Calculated properties

DFT-r2SCAN predicts that intermetallic Nd$_3$Mg$_3$AgCd$_2$ (space group P$\bar{6}$2m) has a heat of formation of -0.29 eV atom⁻¹.
DFT-r2SCAN gives the gadolinium copper antimonide GdCuSb$_2$ (space group P4/nmm) an atomic volume of 23.2 Å3/atom.
r2SCAN, with independent particles predicts that the silver rhodium telluride AgRhTe$_4$ (space group P2/m) has an imaginary refractive index k of the film at 193 nm of 1.53 and a film refractive index at 193 nm of 1.61.
r2SCAN+rVV10 predicts that Ca2InTaO6 (space group P21/c) has a crystallographic density D$_x$ of 6.33 g/cm³, an energy above the lowest-energy combination of other phases of -15 meV/atom and a crystal binding energy relative to isolated atoms of 6.29 eV atom⁻¹.
r2SCANh gives AgZn2GaSe4 (space group I-4) a calculated bandgap of 1.61 eV.
DD-r2SCANH with spin-orbit coupling predicts that the barium copper oxide BaCu$_2$O$_2$ (space group I4$_1$/amd) has an E$_g$^dir − E$_g$ (DD-r2SCANH) of 0.00 eV.
DFT-r2SCAN predicts that MgCd3Se4 (space group I-42m) has a r2SCAN electron-phonon coupling constant λ at a doping of 0.1 holes per atom of 0.27, a r2SCAN logarithmically averaged phonon energy ħω_log at a doping of 0.1 holes per atom of 7.6 meV, a T$_c$ (anisotropic, r2SCAN, 0.1 holes/atom) of 0.0 K and a r2SCAN superconducting transition temperature at a doping of 0.1 holes per atom of 0.0 K.
r2SCAN+rVV10 gives the (010) surface of PbY2Si2Se8 (space group Cc) an ionization potential of 5.87 eV.
DFT-r2SCAN predicts that intermetallic Nb$_4$Ni$_3$ (space group P6/mmm) has a heat of formation of -0.18 eV atom⁻¹.
DFT-r2SCAN predicts that the (1 5 1) facet of manganese boride Mn$_5$B$_6$ (space group Cmmm) has a surface energy σ of 2.47 J m⁻².
derived from HSE06, and from the Bethe-Salpeter equation (on r2SCAN's bands, from G0W0's gap), with any spin-orbit correction predicts that LiNbO3-type magnesium metastannate (gap: G0W0) has a first bright exciton energy with spin-orbit correction of 4.73 eV.
r2SCAN, without spin-orbit coupling, averaged at 300 K, over all directions predicts that Ga$_3$CuP$_2$Se$_2$ (space group P$\bar{4}$m2) has an average effective mass of holes of 0.69 m_0.
DFT-r2SCAN gives Y$_5$SiSe$_4$ (space group I4/m) a r2SCAN resistivity of a square wire of width 8 nm at 300 K, including any spin-orbit correction of 32.9 μΩ-cm, an electron momentum relaxation time at 300 K (Drude model) of 9.7 fs, a ρ$_{ph}$(77 K) from Ziman's formula (r2SCAN, with any SOC correction) of 3.90 μΩ-cm, an unscreened plasma frequency ω$_p$ from the r²SCAN functional of 4.62 eV, a relative increase in electron-phonon resistivity with temperature at 300 K in r²SCAN (spin-orbit correction included, if any) of 0.359 % per K and a maximum-to-minimum directional resistivity ratio from r2SCAN with any spin-orbit coupling correction of 1.29.
DFT-r2SCAN gives the (001) surface of Sc2SiSe (space group I41/amd) a surface energy σ of 0.77 J m⁻².
DFT-r2SCAN predicts that Mo11Cr5 (space group Pm) has an atomic volume of 14.8 Å3/atom.
HSEsol predicts that Zn$_2$TeS (space group I$\bar{4}$2d) has a heat of formation of -0.74 eV atom⁻¹.
r2SCAN+rVV10 gives TiRuSi (space group Pnma) a heat of formation of -0.87 eV atom⁻¹.
AMSET (on r2SCAN's bands) gives InAlSeS2 (space group Cc) (wavelength: 193, thickness: 2000, diameter: 80, bias: 5, gap: HSE06, bands: semilocal, electron mobility: 200) (remark: with an input set by hand) a hole mobility in the photodiode of 2.6 cm² V⁻¹ s⁻¹.
DFT-r2SCAN predicts that the nickel hafnium fluoride NiHfF$_6$ (space group R$\bar{3}$) has an atomic volume of 14.1 Å3/atom.
DFT-r2SCAN predicts that Rh7B3 (space group P63mc) has a heat of formation of -0.27 eV atom⁻¹.
r2SCAN+DMFT at 600 K with a fixed double counting, paramagnetic, from the conductivity under 0.5 eV gives MnFe4Si3 (space group Im-3m) (double counting: fixed, bands: r2scan, kelvin: 600, wavelength: 5000) a DMFT plasma frequency from the optical conductivity below 0.5 eV of 2.30 eV.
scattering in proportion to the density of states in r2SCAN with spin-orbit coupling predicts that the strontium bismuth oxide SrBiO$_3$ (space group R3) (temperature: 900, doping: 19) has a Seebeck coefficient α at 900 K for 10¹⁹ cm⁻³ electron doping with relaxation time τ ∝ 1/DOS of -569 μV K⁻¹ and a p-type Seebeck coefficient S (10¹⁹ cm⁻³, 900 K, DOS-proportional scattering) of 758 μV K⁻¹.
DFT-r2SCAN predicts that the (1 1 1) facet of barium aluminum silicide Ba$_2$Al$_3$Si (space group Pmm2) has a surface energy σ of 0.71 J m⁻².
DFT-r2SCAN predicts that Au8GeS6 (space group Pna21) has a net magnetization of 0.00 Bohr magnetons per atom.
Meep, on r2SCAN predicts that Sc$_2$GeS (space group I4$_1$/amd) has a polarization extinction ratio (PER) of the wire grid at 193 nm of 23.8 dB and a transmission of the wire grid at 193 nm of 28 %.
DFT-r2SCAN predicts that intermetallic Ni$_3$In$_4$ (space group C2/m) has a bulk elastic modulus of 89 GPa.
r2SCAN+rVV10 predicts that LiGaTeS (space group Pna21) has a net magnetization of 0.00 Bohr magnetons per atom.
DFT-r2SCAN predicts that intermetallic Zr$_3$FeCo$_8$ (space group R3m) has a G-modulus of 69 GPa and an E of 182 GPa.
r2SCAN+rVV10 predicts that the (1 0 1) facet of sodium zinc indium telluride NaZn$_2$InTe$_4$ (space group I$\bar{4}$2m) has an ionization potential of 5.15 eV.
G0W0 with the Bethe-Salpeter equation (from r2SCAN) gives Mg2Ge3O8 (space group P4332) a calculated optical gap E$_{opt}$ from G_0W_0 plus the Bethe-Salpeter equation of 5.99 eV, a lowest direct exciton energy (G0W0+BSE) of 6.02 eV and a calculated electron–hole binding energy counted in the optical gap E$_{opt}$ of 0.46 eV.
DFT-r2SCAN gives Mo3Sb7 (space group Im-3m) a G-modulus of 57 GPa and an E of 146 GPa.
PBEsol with the coupling to phonons predicts that Nb$_2$CS MAX phase has a γ of 6.08 mJ/(mol K²).